With hybrid DFT (HSE06), we obtain for the W interstitial (W_i) in zircon-type HfSiO4 (remark: a lower state may be missing; spin-orbit coupling matters here, and is left out; less sure for a partly filled d or f shell; an unsure finite-size correction; the host's gap may be too narrow; this method missed its lab check) a transition level above valence band (+6/+5) of 1.49 eV and a transition level below conduction band (+6/+5) of 5.72 eV. With dielectric-dependent range-separated hybrid r2SCAN, we obtain for Fe substitutional at the Hf site of freestanding single-layer 1T-HfS2 (remark: such values missed their lab check) a transition level above valence band (-1/-2) of 2.43 eV, a transition level below conduction band (-1/-2) of 0.63 eV and a transition level relative to the vacuum level (-1/-2) of -5.07 eV. With r2SCAN with HSE06 band edges + a hydrogenic model with r2SCAN's band mass, we obtain for a Zr atom occupying a Ga lattice site (Zr_Ga) in wurtzite GaN (remark: less sure for a partly filled d or f shell; the host's gap may be too narrow; this method missed its lab check) a transition level above valence band (+1/0) of 3.19 eV and a transition level below conduction band (+1/0) of 0.03 eV. Calculations on the P interstitial (P_i) in Dy2O3 (#206) with hybrid DFT (HSE06) (remark: a lower state may be missing; the host's gap may be too narrow; this method missed its lab check; 4f levels left out) yield a transition level above valence band (+3/+1) of 3.33 eV, a transition level below conduction band (+3/+1) of 2.15 eV, a transition level above valence band (+1/-1) of 3.72 eV, a transition level below conduction band (+1/-1) of 1.75 eV, a transition level above valence band (-1/-3) of 4.07 eV and a transition level below conduction band (-1/-3) of 1.40 eV.